Calculations on Mg diffusion along the Σ9 (221)[1-10] symmetric tilt grain boundary in fcc Cu with r2SCAN (remark: this method missed its lab check) yield an E$_{m}$ of the substitutional Mg–Cu vacancy pair along [1$\bar{1}$0] of 0.82 eV and an E$_{m}$ of the substitutional Mg–Cu vacancy pair along [11$\bar{4}$] of 1.31 eV.